Simulation summary

Re2CoSi (space group F-43m) / GGA-PBE / density of states within about 0.2 eV of the Fermi level: 0.619 states/eV per atom / mean Fermi velocity: 3.091 10⁵ m/s / spin polarisation near the Fermi level: -16.70 % / largest spin moment on one atom: 1.461 μB